## GaInSb$_2$Se$_2$Te$_4$ (Pm, no. 6)
optB88-vdW results
remark: doubtful: it includes the strain energy of another functional's geometry
mixing energy relative to InSbSeTe$_2$ and GaSbSeTe$_2$ in the R3m structure: 13.11 meV per atom